DFT results

monoclinic Ra2OsO5(OH) (Cm, No. 8); r2SCAN; electron effective mass m_e* at 20° from c 1.8 mₑ; b-axis electron effective mass 2.1 mₑ; effective electron mass at 20° to the a* axis 3.1 mₑ